- NaFeGe2O6 (C2/c), (001) surface, 10.5 Å film: r²SCAN+rVV10 (remark: not the ground state) surface energy σ 1.43 J/m2
- Ga4 Mn1 Ti1 (P4/mmm), niobium replacing titanium (Nb_Ti), site fraction 1/4: DFT (r2SCAN) D(E) averaged from about 0.4 eV below to about 0.4 eV above EF 0.258 states/eV per atom
- β-ZnMoO4, selenium replacing molybdenum (Se_Mo), site fraction 1/4: N12-SX theoretical width of the largest electronic gap close to EF 3.425 eV, theoretical gap between the highest occupied and lowest unoccupied levels 3.425 eV [experiment: undoped ZnMoO4 (wolframite, P2/c): band gap 3.22 eV]
- Al2 Cu1 Hf2 Ni3 (P3m1), iron replacing nickel (Fe_Ni) (next to 3 Al, 1 Cu, 4 Hf and 3 Ni), 8.33% Fe doping: HISS D(E) averaged from about 0.4 eV below to about 0.4 eV above EF 0.338 states/eV per atom